Calculated properties

When boron on a lattice site paired with the oxygen interstitial in diamond-cubic germanium is calculated with HSE06 (remark: shallow levels aren't counted), the lowest-energy charge state throughout the bandgap is -1 e.